Computed values

Formula	Case	Theory	Density of states within about 0.2 eV of the Fermi energy [states/eV per atom]
Hf₃RhPd₂Al₃	(10-10) film, approximately 12 Å thick, indexed in the ordered unit cell, with Ag on the outermost Pd sites	HISS	0.436